Q: What does r2SCAN ΔSCF on r2SCAN+rVV10 geometries give for an N atom (in H3NSi3; bonded to 3 Si, and to Ru of the surface) of reacted trisilylamine (split into H6NSi3 (on Ru) and 3 × H (on Ru)) on clean (0001) surface of ruthenium (coverage = 0.99/nm2) (remark: not checked against measurements; other products may be lower)?
A: The ΔBE(N 1s) vs. N bonded to 3 Si in gas-phase SiH3(NSi2H6), after adding the work function Φ of the adsorbate-free surface is -1.60 eV, the nitrogen 1s chemical shift (initial-state part, relative to nitrogen bonded to 3 Si in SiH3(NSi2H6) vapour, after adding the work function of the surface without adsorbates) is 1.44 eV and the screening contribution to the N 1s binding energy shift with respect to N bound to 3 Si in gaseous SiH3(NSi2H6), with the work function of the adsorbate-free surface added is -3.04 eV.

Task: estimate the HSE06 ΔSCF on r2SCAN+rVV10 geometries result for an N atom (in C8H25N4Sn; bonded to 2 C and Sn, and to Hf of the surface) of reacted Sn(NMe2)4 (turned into C8H25N4Sn (with H from the slab, on Hf and O)) on amorphous HfO2 with 6.7 OH per nm² (coverage 0.84 per nm²) (remark: not checked against measurements; one small patch, and a learned potential made the glass; other products may be lower).
Answer: shift in N 1s binding energy from that of N bonded to 2 C and Sn in tetrakis(dimethylamido)tin(IV) vapour -0.63 eV

Task: estimate the PBEsol ΔSCF on r2SCAN+rVV10 geometries result for an N atom (in C8H24N4Ta; bonded to 2 C and Ta; accepting an H bond from O; one of 4 alike) of the adsorbed product of the step O-H* + Ta(NMe2)5 → O-Ta(NMe2)4* + HNMe2 on α-cristobalite SiO2(101) surface with 4.9 single silanol groups per nm² (coverage = 0.61/nm2) (remark: not checked against measurements; the product may have lower forms).
Answer: core-level N 1s binding-energy shift (relative to N bonded to 2 C and Ta in gaseous Ta(NMe2)5, the mean over its unlike such atoms) 0.67 eV

Task: estimate the PBEsol ΔSCF on r2SCAN+rVV10 geometries result for an N atom (in C6H18HfN3; bonded to 2 C and Hf, and to Si of the surface) of the adsorbed product of the step N-H* + Hf(NMe2)4 → N-Hf(NMe2)3* + HNMe2 on amorphous Si3N4 surface with 4.3 NH2 and 4.3 NH groups per nm² (coverage = 0.86/nm2) (remark: not checked against measurements; one small patch, and a learned potential made the glass; the surface is metastable, as it has a lower form; the product may have lower forms).
Answer: N 1s binding energy shift relative to N bonded to 2 C and one Hf in gas-phase TDMAH -0.41 eV

Q: What does r2SCAN ΔSCF on r2SCAN+rVV10 geometries give for an N atom (in C2H6N; bonded to 2 C, and to 2 Mo of the surface) of reacted Hf(NMe2)4 (split into C6H18HfN3 (on Mo and O) and C2H6N (on Mo)) on half-monolayer (2×1) phase of O in triply coordinated sites on Mo(110) (coverage = 0.89/nm2) (remark: not checked against measurements; other products may be lower)?
A: The N 1s core-level shift relative to N bonded to 2 C and Hf in gas-phase Hf(NMe2)4 (adsorbate-free surface's work function added) is 0.35 eV, the ΔBE_initial(N 1s) vs. N bonded to 2 C and Hf in Hf(NMe2)4(g), with Φ of the adsorbate-free surface added is 2.78 eV and the final-state (screening) part of the N 1s shift (relative to N bonded to 2 C and Hf in gaseous Hf(NMe2)4, after adding the adsorbate-free surface's work function) is -2.43 eV.

Task: estimate the PBEsol ΔSCF on r2SCAN+rVV10 geometries result for an N atom (bonded to 2 H and C, and to Ru of the surface) of intact adsorbed tBuNH2 on RuAl(110) (clean surface) (coverage = 1.00/nm2) (remark: not checked against measurements).
Answer: core-level N 1s binding-energy shift (relative to N bonded to 2 H and C in gaseous tBuNH2, after adding the adsorbate-free surface's work function) 0.00 eV

Q: What does r2SCAN ΔSCF on r2SCAN+rVV10 geometries give for an N atom (bonded to 2 C, and to Al of the surface) of intact adsorbed pyridine on bare AlN(10-10) (coverage 1.08 per nm²) (remark: not checked against measurements; less sure, as electrons probably drifted into a level that the hole pulls down)?
A: The core-level N 1s binding-energy shift (relative to N bonded to 2 C in gaseous pyridine) is 0.85 eV and the final-state (screening) part of the N 1s shift (relative to N bonded to 2 C in gaseous pyridine) is -1.64 eV.

Q: What does PBEsol ΔSCF on r2SCAN geometries give for a nearest-neighbor V_Si–O_N pair in N2 O1 Si2 in #36 (charge -3, atom: N with 2 Si at 1.61 to 1.62 Å, 1.9 Å from the defect) (remark: such values missed their lab check)?
A: The change in nitrogen 1s binding energy from its perfect-crystal value is -4.26 eV.

Task: estimate the PBEsol ΔSCF on r2SCAN geometries result for a nearest-neighbor N_Si–Al_Si pair in Si (charge 0, atom: N with 3 Si at 1.97 Å and 1 Al at 2.12 Å, part of the defect) (remark: such values missed their lab check; one k-point can split like atoms by about 0.3 eV; less sure, as charge may have moved towards the hole).
Answer: N 1s BE shift referenced to the nitrogen-on-silicon defect with charge -1 1.41 eV

Task: estimate the HSE06 ΔSCF on r2SCAN geometries result for a N_B center in c-BN (charge +2, atom: N with 4 N at 1.52 Å, part of the defect) (remark: such values missed their lab check).
Answer: change in nitrogen 1s binding energy from its perfect-crystal value 8.37 eV

Task: estimate the HSE06 ΔSCF on r2SCAN geometries result for F on O's site next to N on O's site in α-Al2O3 in R-3c (charge 0, atom: N with 4 Al at 1.83 to 1.88 Å, part of the defect) (remark: such values missed their lab check).
Answer: N 1s BE shift referenced to the nitrogen-on-oxygen defect with charge -1 0.79 eV